Computed values

| Crystal | Space group | System | Theory | Remark | Result |
|---|---|---|---|---|---|
| surface step NbBr₅* + Si* → NbBr₄* + SiBr* on the Si-terminated NbSi₂(101̄2) surface carrying 13.7 preadsorbed Si per nm² | - | slab cell with a surface area of 1.53 nm² | harmonic transition-state theory on RPBE//rev-vdW-DF2 | the surface itself rearranges; the layer has a lower arrangement that the search missed; may be too fast, as any rise to the separated fragments isn't counted | log10 of the forward rate constant in site⁻¹ s⁻¹ at 200 °C and unit coverages 7.9; log10 of the forward rate constant in site⁻¹ s⁻¹ at 300 °C and unit coverages 8.8; log10 of the forward rate constant in site⁻¹ s⁻¹ at 400 °C and unit coverages 9.5 |
| tetragonal lanthanum disilicide | I4₁/amd | chemical (antisite) disorder, LRO parameter 0.74, ordered = 1, random = 0 | PBEsol | from only two cells; the lattice partly rebuilt itself on relaxing; a cell changed shape, which a film might not allow; not fully relaxed | typical La–La nearest-neighbor distance 3.86 Å; typical separation of La from its nearest Si neighbour 3.04 Å; typical Si–Si nearest-neighbor distance 2.38 Å |
| a-Ta₂O₅ | - | one Kr atom, most stable site in a single supercell, center 3.22 Å from the nearest unperturbed host atom, shortest guest–host distance d(Kr–O) = 3.25 Å, static | r²SCAN+rVV10 | a learned potential made the glass | highest harmonic frequency of the guest (host atoms fixed) 80 cm^-1; 2nd highest harmonic normal-mode frequency of the gas species with the glass network fixed 60 cm^-1; harmonic vibrational frequency of the guest's 3rd highest mode with the glass atoms frozen 50 cm^-1 |
| amorphous In-Ga-Zn oxide (In:Ga:Zn = 3:2:1) | - | Ga atom (neighbours O at 1.85, 1.85 and 1.90 Å; nearest metal Ga at 3.03 Å; 2.02 Å from the defect) with the most spin in its sphere at an O vacancy holding one H (charge 0; as H on metal; the missing O was bonded to 2 In, 1 Ga and 1 Zn; nearest metals Zn at 1.9 Å, Ga at 2.0 Å, In at 2.5 Å, In at 3.0 Å and In at 3.6 Å) | HSE06 on r²SCAN geometries | not checked against measurements; a learned potential made the glass; it may ionize in a larger cell; this method's Ga and In couplings were 30 to 70% too small in two measured radicals; the isotropic part lacks core polarization; this form is never the stable one in HSE06 | Ga-69 isotropic HFCC 2652 MHz; ⁶⁹Ga principal HFCC (smallest in magnitude) 2585 MHz; intermediate-magnitude principal value of the ⁶⁹Ga hyperfine tensor 2587 MHz; largest-magnitude principal component of the gallium-69 hyperfine interaction 2785 MHz |
| CuAl2 | I4/mcm | randomly placed Zr atoms on Al sites, 6.2 per 100 lattice sites, or 9% of the Al sites | LDA on PBEsol geometries | many defects may have changed form on relaxing; not fully relaxed | electronic density of states at the Fermi energy, N(EF) 0.35 states/(eV atom) |
| monoclinic tungstia | P2₁/c | silver in an interstitial position | HSE06 | a lower state may be missing; less sure for a partly filled d or f shell; a charge may not be stable; the host's gap is unsure; this method missed its lab check | (3+/2+) defect level above the top of the valence band 0.54 eV; (3+/2+) defect level below the bottom of the conduction band 2.63 eV; (2+/1+) defect level above the top of the valence band 0.65 eV; (2+/1+) defect level below the bottom of the conduction band 2.52 eV |
| monoclinic HfO2 | P21/c | Ta on Hf's site next to Y on Hf's site, charge +1, spin 1/2, about C1 symmetry, nucleus: Hf with 7 O at 2.03 to 2.29 Å, 2.14 Å from the atom with the most spin | DD-PBE0 on HSE06 geometries | - | spin-up minus spin-down electron count in the atom's Voronoi cell -0.013 electrons |
| Ge dangling bond (backed by two Ge and one Si) with added Cl near the interface of SiO2 on relaxed Si0.25Ge0.75(001) | - | at a depth of 0.5 Å in the Si₀.₂₅Ge₀.₇₅ from interface 2 | r2SCAN | one site in one model; the site was built around H, so may be tight; a lower structure may be missing; not checked against measurements | ΔE(passivation) with Cl₂ molecules as the source or sink of atoms, for εF at midgap in Si₀.₂₅Ge₀.₇₅ (negative values exothermic) -1.71 eV; ΔE_pass for HCl → 1/2 H₂ passivation (exothermic < 0), EF at midgap of Si₀.₂₅Ge₀.₇₅ -0.74 eV |
| surface reaction CNH₂_ads → NH₂_ads + C_ads at the Al-terminated (100) surface of NiAl | - | - | harmonic transition-state theory on RPBE//rev-vdW-DF2 | - | 200 °C forward rate constant, log10(k/s⁻¹) 9.5; 300 °C forward rate constant, log10(k/s⁻¹) 10.2; 400 °C forward rate constant, log10(k/s⁻¹) 10.7; base-10 logarithm of the per-site reverse rate constant in s⁻¹ at 300 °C and unit coverages -8.6 |
| the reaction MoF2* + H* → MoF* + HF* on Mo(321) | - | - | harmonic transition-state theory on RPBE//rev-vdW-DF2 | - | log10 of the forward rate constant in site⁻¹ s⁻¹ at 200 °C and unit coverages -5.4; log10 of the forward rate constant in site⁻¹ s⁻¹ at 300 °C and unit coverages -2.1; log10 of the forward rate constant in site⁻¹ s⁻¹ at 400 °C and unit coverages 0.3; base-10 logarithm of the per-site reverse rate constant in s⁻¹ at 300 °C and unit coverages 7.6 |
| cubic lanthanum sesquioxide | Ia3̄ | aluminum replacing lanthanum, Wyckoff position 24d, coordinated by 6 O at an average distance of 2.45 Å | HSE06 | the carriers may be the host's own; r2SCAN misplaces the host's 4f levels; the host's gap may be too narrow | (0/1−) defect level above the top of the valence band 4.52 eV; (0/1−) defect level below the bottom of the conduction band 0.43 eV |
| near-interface O vacancy in SiO₂/4H-SiC(11̄00) | - | at a depth of 5.5 Å in amorphous SiO₂ from interface 1, 2-fold coordinated by Si | r2SCAN | one site in one model; shallow levels aren't counted | equilibrium charge state for EF = E_VBM of 4H-SiC 2 e; stable charge state for EF at the 4H-SiC conduction band minimum 0.00 e |